First-principles data

Calculations on orthorhombic GaAlPBi (Pmm2) with HSE06 yield a mean electron mass of 0.05 m_e.